Within r2SCAN+rVV10, B1-phase Al₀.₆₇Sc₀.₃₃N with Ti occupying 12.5% of the cation sites and 4.17% of the cation sites vacant for charge compensation (zero stress, one Al₂₄Sc₁₆Ti₆N₄₈ special quasirandom structure (SQS)) (remark: this method missed its lab check) is found to have an energy relative to the wurtzite phase of -2.8 meV per formula unit.